Computed values

Q: What does DFT (r2SCAN) give for orthorhombic ScRuMoO$_6$ (Cmm2, #35)?
A: The volume is 11.2 Å³/atom.